Calculated properties

Calculations on the (100) facet of Pb$_4$STe$_3$ (space group No. 12) (film 21.8 angstroms in thickness) with DFT (r2SCAN) yield a mean distance to the nearest neighbour of 3.002 Å, a distance between the film's outermost nuclei of 22.11 Å and a shortest distance between two atoms of 2.739 Å.